First-principles data

SbAs (R3m), neutral C interstitial, 32-atom cell by DFT (LDA) -> electronic density of states near the Fermi level (within about 0.4 eV) 0.266 states/eV per atom
TaMoSe4, two-dimensional structure by DFT (r2SCAN) (remark: doubtful) -> electronic density of states near the Fermi level (within about 0.4 eV) 0.457 states/eV per atom
TiMo3N4 (P-6m2), Va_N⁰ center (next to 3 Mo and 3 Ti), 32-site supercell by DFT (PBE) -> electronic density of states near the Fermi level (within about 0.4 eV) 0.472 states/eV per atom
A15 Ti3Ir by revTPSS -> electronic density of states near the Fermi level (within about 0.4 eV) 1.293 states/eV per atom